DFT results

[mBJ] WSeBr (F-43m): calculated excess of the least direct gap over the band gap in mBJ = 0.00 eV